First-principles data

AlB2-type zirconium diboride in P6/mmm
functional: DFT-r2SCAN
average DOS within approximately ±0.4 eV of the Fermi level: 0.089 states/eV per atom

TiNbCo4 in F-43m
functional: rev-vdW-DF2
average DOS within approximately ±0.4 eV of the Fermi level: 1.455 states/eV per atom
degree of spin polarisation around E_F: -1.46 %
largest local magnetic moment (spin contribution): 0.068 μ_B

BaSr5GaBiO2 in P4/mmm
functional: DFT-r2SCAN
average DOS within approximately ±0.4 eV of the Fermi level: 0.183 states/eV per atom

intermetallic NiAuAg6In4 in Cm
functional: DFT-PBEsol
average DOS within approximately ±0.4 eV of the Fermi level: 0.350 states/eV per atom
excess enthalpy over a mechanical mixture of Pm NiAg3In2 and Pm AuAg3In2: 0.208 meV/atom